Computed values

Experiment gives AgGaSe2 (I-42d) a bulk modulus of 54.8 GPa (chalcopyrite). When chalcopyrite AgGaSe₂ in I-42d, No. 122 is calculated with r²SCAN, the K0 is 58 GPa.

Experimentally, Tl (P63/mmc) has a bulk modulus of 35.4 GPa. We ran revPBE on hcp Tl and found that its K0 is 21 GPa.

We ran LDA on NaInBr₄ in P3m1, No. 156 and found that its K0 is 32 GPa.

We ran PBE+D3(BJ) on BiSbSe3 in C2/m and found that its K0 is 40 GPa.

In the lab, InSb (F-43m) shows a bulk modulus of 46.5 GPa (300 K, from single-crystal elastic constants). We ran PBE on zinc-blende InSb in F-43m and found that its K0 is 38 GPa.

When GaBNSb in P3m1, No. 156 is calculated with MACE-MPA-0 (machine-learned potential), the K0 is 60 GPa.

In experiments on GaP (F-43m), the bulk modulus is 88 GPa (293 K). When rock salt GaP in Fm-3m, No. 225 is calculated with PBEsol, the K0 is 100 GPa.

When RuNiAl3 in I4mm is calculated with SevenNet-l3i5 (machine-learned potential), the K0 is 143 GPa.

When W4FeNiB4 in C2/m is calculated with MACE-MPA-0 (machine-learned potential), the K0 is 369 GPa.

We ran SevenNet-l3i5+D3(BJ) (machine-learned potential) on ZrSiC₂ in P6₃mc, No. 186 (remark: doubtful: the cell is unstable against strain in DFT) and found that its K0 is 136 GPa.

In experiments on PbSe (Fm-3m), the bulk modulus is 54 GPa (cubic, from elastic constants). We ran GFN1-xTB (tight binding) on rock-salt PbSe in Fm-3m and found that its K0 is 97 GPa.

We ran PET-OMat-S (machine-learned potential) on ordered Y₃Sc₀.₅Ga₀.₅N₄ in C2/m, No. 12 and found that its K0 is 157 GPa.

We ran PET-OMAD-S+D3(BJ) (machine-learned potential) on ordered HgSe₀.₂₅Te₀.₅S₀.₂₅ in P1, No. 1 and found that its K0 is 20 GPa.

We ran GFN1-xTB (tight binding) on W₃TiS₃Se₅ in P3m1, No. 156 and found that its K0 is 56 GPa.

When Si (cubic diamond, Fd-3m) is measured, the bulk modulus is 98 GPa (298 K). We ran PBE on hexagonal diamond Si and found that its K0 is 88 GPa.

We ran SevenNet-l3i5 (machine-learned potential) on V₄TiCN₄ in P3m1, No. 156 and found that its K0 is 328 GPa.

When HfTi₂N₃ in P-3m1, No. 164 is calculated with PET-OMAD-S (machine-learned potential), the K0 is 254 GPa.

We ran MACE-MPA-0 (machine-learned potential) on NaYBiI in P4/mmm, No. 123 and found that its K0 is 36 GPa.

When Si3CO8 in C2 is calculated with SevenNet-0 (machine-learned potential), the K0 is 30 GPa.

When ordered Ge₀.₂Si₀.₈C in P3m1, No. 156 (on the lattice of SnSi4C5) is calculated with GFN1-xTB (tight binding), the K0 is 184 GPa.

We ran PBEsol+D3(BJ) on Al3P2As in P3m1 and found that its K0 is 86 GPa.

In experiments on PbTe (Fm-3m), the bulk modulus is 41.3 GPa (cubic, from elastic constants). We ran r²SCAN on B1 PbTe and found that its K0 is 43 GPa.

When ZnGeN2 in P3m1 is calculated with CHGNet 0.3.0 (machine-learned potential), the K0 is 115 GPa.

We ran SevenNet-l3i5 (machine-learned potential) on FeCo₂Pt in Cm, No. 8 and found that its K0 is 194 GPa.